TASK gives V_O defect in the interface region of a-Al₂O₃ on a-InGa₃Zn₂O₈ (at a depth of 6.3 Å in amorphous InGa₃Zn₂O₈ from interface 1, with 1 Ga, 2 In and 1 Zn nearest neighbors) (remark: one site in one model; the glass itself may hold the carrier; a lower structure may be missing; the same calculation in HSE06 missed its lab check) a thermodynamic charge-state transition energy (+2/0) measured from the valence band top of amorphous InGa₃Zn₂O₈ of 2.49 eV.
HISS predicts that O vacancy with added N near the amorphous HfO₂/amorphous InGa₃Zn₂O₈ interface (in the amorphous InGa₃Zn₂O₈, 2.5 Å away from interface 1) (remark: one site in one model; the glass itself may hold the carrier; includes a wider rearrangement of the stack; its depth differs with its charge; the same calculation in HSE06 missed its lab check) has a thermodynamic charge-state transition energy (+4/+1) measured from the valence band top of amorphous InGa₃Zn₂O₈ of 2.85 eV.